Calculated properties

BaAgSeF in P4/nmm by HSE06 -> electronic dielectric constant 4.91, refractive index n 2.21, optical birefringence 0.260, optical reflectivity at photon energies below Eg 0.143, electronic polarizability volume 12.1 Å³ per formula unit
triclinic Ga₂O(PO₄) in P1̄, no. 2, T/K = 300 by r²SCAN -> κph 2.9 W/m·K, lattice thermal conductivity κ_pure of isotopically pure material 2.9 W/m·K, κL at 100 nm grain size 2.4 W/m·K, lattice heat diffusivity 1.1 mm²/s, volumetric specific heat at constant volume 2.65 MJ/(m³ K), specific-heat-weighted anharmonic phonon linewidth in percent of frequency 3.5